MACE-MPA-0 (machine-learned potential) predicts that CoIrSi2 [P21] has a formation enthalpy of -0.6 eV/atom.
DFT-PBEsol predicts that ordered CsPbCl0.5Br2.5 [#42] has a formation enthalpy of -1.5 eV/atom.
DFT-PBE gives InBAlN3 [#156] (remark: doubtful: it includes the strain energy of another functional's geometry) a formation enthalpy of -0.3 eV/atom.
PET-OMAD-S (machine-learned potential) predicts that La2SnN2S2 [P-6m2] has a formation enthalpy of -0.8 eV/atom.
DFT-PBE gives VCeO4 [#141] a formation enthalpy of -3.0 eV/atom.
PET-OMat-S (machine-learned potential) gives Ni3InN [Pm-3m] a formation enthalpy of -0.1 eV/atom.
PBE+U predicts that Ni5Na6K2O10 [#8] has a formation enthalpy of -1.3 eV/atom.
DFT-r2SCAN gives ZrW2NbSe8 [#156] (remark: doubtful: it includes the strain energy of another functional's geometry) a formation enthalpy of -0.8 eV/atom.
MACE-MPA-0 (machine-learned potential) gives FePdCo2 [#11] a formation enthalpy of 0.1 eV/atom.
PBE+D4 gives ordered Li0.25Na1.75O [#12] (remark: doubtful: it includes the strain energy of another functional's geometry) a formation enthalpy of -1.2 eV/atom.
PW91 gives SnAg2Au [#38] a formation enthalpy of 0.0 eV/atom.
DFT-PBEsol gives spinel CdCr2S4 [Fd-3m] (spins ferromagnetic) a formation enthalpy of -0.7 eV/atom.
MACE-MPA-0 (machine-learned potential) gives PbIn4Si [#160] a formation enthalpy of 0.2 eV/atom.
TPSS gives PdNiSn8 [C222] (remark: doubtful: it includes the strain energy of another functional's geometry) a formation enthalpy of -0.2 eV/atom.
PBE+U gives Ru2EuCGe [#63] a formation enthalpy of -0.2 eV/atom.
DFT-r2SCAN gives Sn2Ag3Ni3 [#38] (remark: doubtful: it includes the strain energy of another functional's geometry) a formation enthalpy of 0.1 eV/atom.